First-principles data

1. B4 ZnO, Zn-site Pt, neutral off-site Pt, 2 unpaired electrons: GGA-PBEsol (remark: sensitive to a small gap between the defect's levels) minimum principal value of the onsite force-constant tensor Φ_ii of the platinum atom 8.5 eV/Å², intermediate principal on-site spring constant k_mid of platinum 8.7 eV/Å², Pt self-force constant along the stiffest principal axis 18.7 eV/Å²